First-principles data

With HSE06, we obtain for a Cd-on-In substitution (CdIn) in bixbyite In2O3 (charge 0, spin 1/2, on the In site with 6 O at a mean 2.19 Å, about C2 symmetry, nucleus: In with 6 O at 2.17 to 2.19 Å, 2.19 Å from the atom with the most spin, mean of 2 alike) (remark: the isotropic part lacks core polarization) an A(¹¹⁵In) principal value (smallest in magnitude) of -75.8 MHz, a principal ¹¹⁵In hyperfine coupling constant of intermediate magnitude of -78.8 MHz and a ¹¹⁵In hyperfine A-tensor eigenvalue with the largest absolute value of -79.8 MHz. Calculations on a surface Hf atom (bonded to 5 O, and to F of the adsorbate; 0.9 Å below the adsorbate-free surface's top heavy atom; one of 2 alike) beside reacted F2 (split into 2 × F (on Hf)) on bare monoclinic HfO2(001) (coverage 0.95 per nm²) with HSE06 ΔSCF on r2SCAN+rVV10 geometries (remark: its lab check passed, but had no case like this; the surface is metastable, as it has a lower form; other products may be lower; less sure for a transition metal in a compound) yield a Hf 4f7/2 chemical shift referenced to the substrate's own Hf 4f7/2 line of 0.40 eV. Calculations on the gas-phase protolysis Hf(CH3O)4 + HCOOH → Hf(CH3O)3(HCOO) + CH3OH with PBE0-D3(BJ)//ωB97X-D3(BJ) (remark: the same calculation in ωB97M-V missed its lab check on transition metals' reaction enthalpies) yield a ΔrH(298 K) of -30.6 kJ/mol. Calculations on Hf on La's site next to Sr on La's site in hexagonal La2O3 in P-3m1 (in its lowest form at each charge) with r2SCAN (remark: not checked against measurements) yield a charge-state -1 relaxation volume, Fermi level pinned to the valence band edge of 1.4 Å3 and a defect relaxation volume in charge state -1 at EF = E_CBM of 1.1 Å3. With HSE06 on r2SCAN geometries, we obtain for a Ga atom (bonded to 4 O at 1.83 to 1.89 Å) in a-GaZnO (Ga:Zn = 2:1) (non-defective cell, melt-quench realization 4) (remark: such values missed their lab check; a learned potential made the glass) a nuclear quadrupole coupling constant C_Q of ⁷¹Ga of 18.9 MHz. Calculations on an Y-on-Al substitution (YAl) in ordered AlSb0.75As0.25 in P-43m, #215 (chemically ordered alloy) with r2SCAN+rVV10 with HSE06 band edges yield an only stable charge state of 0.00 e. Calculations on the protonolysis reaction SiH3Br(g) + H2(g) → SiH4(g) + HBr(g) with ωB97M-V//ωB97X-D3(BJ) yield a ΔrH(298 K) of 71.2 kJ/mol, a reaction Gibbs free energy (T = 100 °C, p = 1 bar) of 67.4 kJ/mol, a reaction Gibbs free energy (T = 200 °C, p = 1 bar) of 66.7 kJ/mol, a reaction Gibbs free energy (T = 300 °C, p = 1 bar) of 66.3 kJ/mol and a reaction Gibbs free energy (T = 400 °C, p = 1 bar) of 66.0 kJ/mol. Calculations on one Co adatom on monolayer WSe2 stretched biaxially by 1.5% with PBEsol (remark: the same calculation in r2SCAN+rVV10 missed its lab check on barriers; the adatom is metastable, as it's lower once it enters or rearranges the surface; it may sink or react before it hops) yield a minimum activation energy for surface diffusion by hopping of 1.005 eV. Calculations on a C atom (in C5H7O2; bonded to O and 2 C; one of 2 alike) of reacted acetylacetone (enol) (split into C5H7O2 (on Si) and H (on Si)) on bare 2×2 adatom–rest-atom reconstructed (111) face of Si (at a coverage of 0.65/nm²) with PBEsol ΔSCF on r2SCAN+rVV10 geometries (remark: not checked against measurements; the real surface's full reconstruction is left out; other products may be lower; less sure, as electrons probably drifted into a level that the hole pulls down) yield a ΔEB(C 1s) relative to C bonded to O and 2 C in the free Hacac molecule, C–O 1.25 Å, C–C 1.43–1.50 Å of -1.88 eV. With harmonic transition-state theory on RPBE//rev-vdW-DF2, we obtain for the elementary step SiH2I2* → SiH2I* + I* on the Si termination of CoSi2(111) at 9.0 nm⁻² Cl precoverage (1.12 nm² surface supercell) (remark: the surface itself rearranges; may include a further rebuilding of the surface; only an estimate, as no saddle converged) a log10 of the unblocked reaction probability per gas-surface encounter at 300 °C (no blocking by the layer) of -36.7. With transition-state theory with Eckart tunneling on ωB97M-V//ωB97X-D3(BJ), we obtain for the gas-phase conversion of Rh(acac)(cod) to RhH(CH3O)(acac)(cod) via oxidative addition of CH3OH (acac: acetylacetonate, cod: 1,5-cyclooctadiene) (remark: this method missed its lab check on rates; may be far slower at low pressure) a log₁₀ of the second-order rate constant (cm³ molecule⁻¹ s⁻¹) in the infinite-pressure limit at 100 °C of -37.4, a log₁₀ of the second-order rate constant (cm³ molecule⁻¹ s⁻¹) in the infinite-pressure limit at 200 °C of -32.7, a log₁₀ of the second-order rate constant (cm³ molecule⁻¹ s⁻¹) in the infinite-pressure limit at 300 °C of -29.6 and a log₁₀ of the second-order rate constant (cm³ molecule⁻¹ s⁻¹) in the infinite-pressure limit at 400 °C of -27.3. With r2SCAN+rVV10//rev-vdW-DF2, we obtain for solid Gd(C12H22NO2)3 (C12H22NO2 has SMILES CCC(C=C([O-])C(C)(C)C)=NCCOC) (molecular solid, P-1, 2 f.u. per primitive cell, assumed isostructural with the neodymium analogue) (remark: the same calculation in rev-vdW-DF2 missed its lab check on differences between like compounds) an enthalpy of sublimation at 298 K of 191.3 kJ/mol. With r2SCAN, we obtain for an O atom (of a hydroxyl; neighbours In at 2.18 Å (which has 4 O), In at 2.24 Å (6 O), Ga at 2.24 Å (5 O); H at 0.976 Å; 0.98 Å from the defect) at interstitial H (charge -1; as a hydroxyl; nearest metals In at 2.4 Å, Ga at 2.6 Å, In at 2.8 Å, Ga at 3.1 Å and Ga at 3.3 Å) in amorphous In-Ga oxide (In:Ga = 1:1) (remark: such values missed their lab check; a learned potential made the glass; metals trap two of the electrons, and in HSE06 such forms are almost never as stable as charge +1) a ¹⁷O NMR quadrupolar coupling parameter C_Q of -5.65 MHz and a quadrupole asymmetry parameter η of 0.54. With HSE06, we obtain for a threefold-coordinated N with a dangling bond (bonded to two Si and one Ga) near Si3N4/GaN interfaces on polar GaN faces (amorphous Si3N4 on GaN(0001) (Ga face), interface no. 1, 1.3 Å from the interface into the Si3N4) (remark: one site in one model; the glass itself may hold the carrier; the carrier is trapped on other atoms nearby; involves a charge at which the stack's own anions bond to each other; this method missed its lab check; includes rebonding) a total mass-weighted displacement, +1/0 of 4.6 amu^½ Å. With rev-vdW-DF2, we obtain for CH3CH2CH2C adsorbed on Mo/Si-terminated tetragonal MoSi2(110) a shortest C-Si distance (adsorbate C, surface Si) of 1.84 Å, a shortest C-Mo distance (adsorbate C, surface Mo) of 2.46 Å, a shortest H-Mo distance (adsorbate H, surface Mo) of 2.11 Å and a longest C-C bond length in the adsorbate of 1.53 Å. With r2SCAN+rVV10//rev-vdW-DF2, we obtain for the reaction MoCl4* → MoCl3* + Cl* on Mo(321) precovered with 5.4 Si per nm² (1.11 nm² cell) (remark: the same calculation in rev-vdW-DF2 missed its lab check on clean surfaces' barriers; it may split as it lands) a forward activation barrier from the adsorbed reactant of 0.04 eV. Calculations on the etch step (*Si)2(*SiH)GeH → the surface without it + GeH2(g) (GeH2 leaving, with its neighbour's H) on (100)-oriented Si0.5Ge0.5 with a 2×1 surface whose dimer atoms each carry one H (at the Ge that starts bonded to H at 1.54, Si at 2.40, Si at 2.41 and Si at 2.44 Å, whose 2.41 Å bond breaks, whose 2.40 Å bond breaks, whose 2.44 Å bond breaks, 1.22 nm² cell) with r2SCAN+rVV10 (remark: not checked against measurements; one random arrangement of the alloy) yield a reaction energy (to the separated products, at the best site found) of 6.40 eV. With r2SCAN+rVV10//rev-vdW-DF2, we obtain for CHC(O)CCHCO* dissociation into CHCC(CH)O* and CO* on Ir(100) (remark: not checked against measurements) a surface reaction energy ΔE, each adsorbate in its own cell of -0.97 eV. With HSE06, we obtain for Ni on Al's site in alpha-Al2O3 in R-3c (charge 0, spin 1/2, about C1 symmetry, nucleus: Ni with 6 O at 1.87 to 2.01 Å, part of the defect and with the most spin) (remark: not checked against measurements) a ⁶¹Ni quadrupole coupling constant of 57.7 MHz and a η of 0.33. Calculations on a vacancy of Be in wurtzite BeO in P63mc (net spin 3 μB at charge +1 and 2 μB at charge 0) with r2SCAN (remark: such barriers missed their lab check, and real ones can be far lower) yield a classical hole capture barrier at charge 0 from the configuration coordinate diagram of 0.01 eV and a non-radiative hole-capture barrier by Marcus theory, starting from charge state 0 of 0.01 eV. With r2SCAN ΔSCF, we obtain for an O atom (neighbours Ga at 1.85 Å (which has 4 O), In at 2.08 Å (6 O), In at 2.16 Å (6 O)) in a-InGaO (In:Ga = 3:1) (non-defective cell, melt-quench realization 6) (remark: not checked against measurements; a learned potential made the glass) an O 1s core-level binding energy shift relative to the O average in the defect-free film of 0.17 eV. Calculations on the aqueous cleavage of the Ga-O bond of Ga(OH)2(H2O)-OZn(OH)(H2O)2 (a cluster model of an oxide of In, Ga, Zn or Sn, such as IGZO or ITO) by oxalic acid (with 3 extra explicit water molecules and 1 M etchant, route where the new group first attaches to the metal) with ωB97M-V/C-PCM//B3LYP-D4 (remark: this method missed its lab check; includes the metal's uptake of water; the metal may hold too few waters; forms with a further bridge, which can be much lower, were left out) yield a Gibbs free energy of association of the separated reactants into the reactant complex at 25 °C of -70.5 kJ/mol, a ΔG‡(TS1) vs. separated reactants (Ga–O formation, 25 °C) of -10.4 kJ/mol, a relative Gibbs energy ΔG of INT2 (bond uncleaved, incoming non-water group bound to the metal, 25 °C, separated reactants as zero) of -96.9 kJ/mol, a ΔG‡ for Ga-O cleavage with H transfer via TS3 measured from the separated reactants at 25 °C of -38.1 kJ/mol and a Gibbs free energy change from the separated reactants to the product complex at 25 °C of -67.1 kJ/mol. With LDA on r2SCAN+rVV10 geometries, we obtain for a thin-film GaN(0001) capacitor (wurtzite phase, IrO2-terminated SrIrO3(001) electrodes, short-circuited) (8 cation planes (monodomain), cubic-perovskite SrIrO3 electrodes strained to the film) (remark: not checked against measurements; an electrode reconstructed; an interface reacted; sensitive to spin) an electric field across the film thickness (negative when opposing the polarisation) of -1.0 MV/cm. With HSE06 on r2SCAN geometries, we obtain for an O atom (bonded to 1 In, 1 Ga and 1 Zn; 3.63 Å from the defect) at an O vacancy (charge +2; the missing O was bonded to 1 In and 2 Ga; nearest metals Ga at 1.9 Å, In at 2.0 Å, Ga at 2.2 Å, In at 2.9 Å and Ga at 3.6 Å) in amorphous multicomponent oxide with In, Ga and Zn cations in a mole ratio of 2:3:1 (remark: such values missed their lab check; a learned potential made the glass; includes a lasting rearrangement of the glass) a ¹⁷O NMR quadrupolar coupling parameter C_Q of 4.97 MHz.